DFT results

At the GGA-PBE level, a slab model of the (111) surface of iron (Fe) (approximately 12 Å thick) shows a net magnetization of 2.21 μB per atom. At the GGA-PBE level, the (100) facet of Mn$_2$Al$_5$ [P4/mbm] (d$_{slab}$ = 13.2 Å) shows a net magnetization of 0.65 μB per atom. According to GGA-PBEsol, the (110) facet of B2 SiCo (d$_{slab}$ = 5.9 Å) has a net magnetization of 0.01 μB per atom. At the r²SCAN level, cubic Rb$_2$KCrF$_6$ shows a net magnetization of 0.30 μB per atom.